r²SCAN gives SrMgC4 [Cmmm] an E_form of 0.08 eV atom⁻¹.

PET-MAD-S 1.6 (machine-learned potential) gives TaAu5 [P-62m] an E_form of -0.04 eV atom⁻¹.

r²SCAN gives ScZrTaO6 [P4_2nm] an E_form of -3.54 eV atom⁻¹.

r²SCAN predicts that Li2MgIr3Ni3Ga3 [Imm2] has an E_form of -0.40 eV atom⁻¹.

HSE predicts that CaIn2PbBr6 [R3] has an E_form of -1.29 eV atom⁻¹.

GGA-PBEsol predicts that MgZr2Zn [P4/mmm] has an E_form of -0.07 eV atom⁻¹.

HSE06+D3(BJ) predicts that TiSnSe4 [P-3m1] has an E_form of -0.83 eV atom⁻¹.

In the lab, FeS (troilite, α, P-62c) shows a formation enthalpy of -23.9 kcal/mol. AM05 predicts that FeS [P6_3/mmc] has an E_form of -0.34 eV atom⁻¹.

revTPSS gives Sr2BeAs2 [Cmc2_1] (remark: doubtful: it includes the strain energy of another functional's geometry) an E_form of -0.94 eV atom⁻¹.

r²SCAN gives Y2ScN2 [Cm] an E_form of -1.57 eV atom⁻¹.

HSE predicts that CuNiP [P4/nmm] (remark: doubtful: it includes the strain energy of another functional's geometry) has an E_form of -0.26 eV atom⁻¹.

HSE predicts that CaCu4As2 [R-3m] has an E_form of -0.47 eV atom⁻¹.

r²SCAN+rVV10 predicts that KFe2IO6 [R3] has an E_form of -1.31 eV atom⁻¹.

HSE06+D3(BJ) gives HfZr2S3Se3 [P3m1] an E_form of -1.71 eV atom⁻¹.

HSE gives Au5Si [P-62m] an E_form of 0.11 eV atom⁻¹.

When AuSb2 (Pa-3) is measured, the formation enthalpy is -4.65 kcal/mol (298 K). PET-OMAD-S (machine-learned potential) gives AuSb2 [Pnnm] an E_form of -0.05 eV atom⁻¹.